Relaxed structures from a DFT study of Ga on Si's site next to interstitial Li in SiO2 (P3221)

They can include metastable forms and reference structures, such as a clean host or a free molecule. Learned potentials proposed many of the starting structures, and made any amorphous part.

A periodic cell (GaLiO96Si47), relaxed in HSEsol:
145
Lattice="-12.3311 4.2716 0 -2.4662 -12.8149 0 7.3987 4.2716 10.8366" pbc="T T T"
Si -6.149 -10.442 0.026
Si -3.641 -6.298 0.009
Si -11.032 -2.022 0.013
Si -1.157 -2.04 0.028
Si -8.506 2.229 0.012
O -4.65 -10.272 0.608
O -12.054 -6.079 0.64
O -12.002 2.404 0.636
O -7.139 -6.041 0.668
O -2.204 -6.039 0.677
O -9.591 -1.798 0.68
O -4.647 -1.803 0.662
O -7.078 2.52 0.671
O -2.213 -11.038 1.118
O -9.596 -6.795 1.119
O -4.673 -6.773 1.149
O -12.069 -2.509 1.143
O -7.116 -2.54 1.117
O -9.532 1.74 1.146
O -2.173 -2.488 1.188
O -4.602 1.928 1.281
Si -3.665 -10.773 1.772
Si -11.027 -6.54 1.799
Si -6.115 -6.523 1.811
Si -1.175 -6.524 1.812
Si -8.541 -2.268 1.806
Si -3.629 -2.255 1.82
Si -10.986 1.954 1.793
Si -6.083 2.08 1.86
O -1.707 0.67 2.432
O -11.549 -7.899 2.471
O -6.636 -7.878 2.496
O -1.69 -7.891 2.475
O -9.051 -3.619 2.511
O -4.123 -3.629 2.486
O -11.489 0.587 2.466
O -6.586 0.689 2.481
O -3.559 -9.653 2.924
O -10.928 -5.391 2.916
O 1.413 -1.175 2.918
O -8.421 -1.118 2.924
O -6.003 -5.389 2.95
O -1.072 -5.397 2.954
O -3.554 -1.115 2.953
O -6.079 3.202 3.014
Si -2.611 -8.556 3.614
Si -7.56 -8.515 3.649
Si -10.017 -4.27 3.621
Si -5.059 -4.277 3.619
Si -0.123 -4.28 3.608
Si -7.511 0.013 3.607
Si -2.607 0.014 3.592
Si -10.021 4.24 3.594
O -1.04 -3.127 4.243
O 1.313 1.059 4.221
O -8.47 -7.387 4.33
O -3.521 -7.442 4.331
O -10.976 -3.152 4.263
O -5.981 -3.149 4.292
O -8.462 1.109 4.295
O -3.529 1.134 4.277
O -1.668 -9.239 4.72
O -6.556 -0.63 4.731
O -1.65 -0.632 4.717
O -9.092 3.609 4.744
O -9.122 -4.913 4.793
O -4.126 -4.932 4.756
O 0.784 -4.92 4.768
O -4.143 3.636 4.766
Si -3.611 -6.287 5.445
Si 1.294 -6.298 5.413
Si -6.061 -1.994 5.408
Si -1.134 -1.998 5.385
Si 1.285 2.189 5.367
Si -8.568 2.252 5.425
Si -3.63 2.261 5.417
Si -8.603 -6.269 5.475
O -9.576 -1.798 6.033
O 2.76 2.357 5.959
O -7.153 -6.005 6.134
O -2.183 -6.03 6.126
O -4.616 -1.763 6.072
O 0.302 -1.765 6.061
O -7.126 2.517 6.08
O -2.192 2.508 6.088
O -2.155 -2.479 6.535
O -4.658 1.767 6.55
O 0.273 1.751 6.539
O 0.29 -6.76 6.58
O -4.659 -6.727 6.594
O 2.747 -2.506 6.575
O -7.08 -2.436 6.566
O -7.134 6.044 6.626
Si -6.104 -6.503 7.238
Si 1.294 -2.28 7.222
Si -8.555 -2.245 7.19
Si -3.584 -2.225 7.209
Si 3.694 1.92 7.206
Si -6.095 2.029 7.214
Si -1.156 2.02 7.217
Si -1.142 -6.516 7.263
O 3.207 0.488 7.779
O -1.647 -7.902 7.889
O 0.772 -3.661 7.855
O -8.929 -3.633 7.879
O -4.081 -3.599 7.897
O -6.608 0.665 7.882
O -1.665 0.657 7.898
O -4.13 4.972 7.953
O 3.837 -5.361 8.316
O -1.067 -5.396 8.417
O -6.016 -5.319 8.368
O 1.349 -1.196 8.41
O -3.512 -1.115 8.367
O 3.584 2.973 8.378
O -5.975 3.153 8.354
O -1.048 3.152 8.353
Ga 2.116 -8.544 9.035
Li -7.58 -4.27 9.035
Si -4.971 -4.267 9.036
Si -0.152 -4.232 9.046
Si 2.316 -0.056 9.003
Si -7.545 0 9.004
Si -2.598 0.022 9.041
Si -0.099 4.255 9.028
Si -5.073 4.272 9.06
O -1.105 -3.069 9.625
O 1.142 -7.231 9.697
O -6.018 -3.217 9.709
O 3.872 -3.17 9.722
O -3.551 1.139 9.688
O 1.412 1.094 9.668
O -6.042 5.353 9.734
O -1.024 5.389 9.697
O -6.59 -0.692 10.106
O -4.087 -4.941 10.173
O 3.259 -0.668 10.155
O -1.692 -0.605 10.212
O -4.13 3.628 10.192
O 0.805 3.593 10.175
O 5.87 3.626 10.186
O 0.744 -4.749 10.278
Si -6.102 -2.026 10.834
Si -1.175 -1.998 10.825
Si 1.32 2.215 10.816
